First-principles data

When MnPd4Pt (space group C2/m) (+2% biaxial strain in the (001) plane) is calculated with PBEsol, the mean density of states in a window of roughly ±0.4 eV centred on EF is 1.106 states/eV per atom, the highest spin moment of any atom is 3.939 μ_B, the energy relative to the unstrained structure is 12.24 meV per atom and the average in-plane stress (tensile positive) is 6.260 GPa.
When GaIn5P3Sb3 (space group P3m1) is calculated with PBEsol, the formation energy per atom is -0.1 eV/atom.